Calculated properties

orthorhombic PAsO<sub>4</sub> (Pnma), ultrathin sheet, 3-layer stack by PBE+D3(BJ) → electron affinity 4.62 eV